{"formula": "MgGeO3 ilmenite", "case": "(0001) surface plane", "xc": "HSE06, as a correction to r2SCAN+rVV10", "HSE06 ionisation potential (IP) [eV]": 6.64, "HSE06 electron affinity [eV]": 0.68}
{"formula": "Ca2ScTaO6", "sg": "R3", "case": "(10-10) surface plane, against: GaAs", "xc": "HSE06, as a correction to r2SCAN", "remark": "a learned potential puts a cut that couldn't be used 0.14 J/m² lower", "HSE06 ionisation potential (IP) [eV]": 7.02, "HSE06 electron affinity [eV]": 1.28}
{"formula": "LaMg2TaO6", "sg": "P42/n", "case": "(001) surface plane, against: GaAs", "xc": "HSE06, as a correction to r2SCAN", "remark": "about 1.8 eV more on a face of like energy", "HSE06 ionisation potential (IP) [eV]": 6.09, "HSE06 electron affinity [eV]": 0.47}
{"formula": "Pt4Br5F11", "sg": "P1", "case": "(100) surface", "xc": "HSE06, as a correction to r2SCAN+rVV10", "remark": "from the mean of two unlike faces", "HSE06 ionisation potential (IP) [eV]": 8.66, "HSE06 electron affinity [eV]": 6.17}
{"formula": "Mg3HfBe2B26", "sg": "P-1", "case": "(001) surface plane", "xc": "HSE06, as a correction to r2SCAN+rVV10", "remark": "the crystal distorts in a learned potential", "HSE06 ionisation potential (IP) [eV]": 4.34, "HSE06 electron affinity [eV]": 3.17}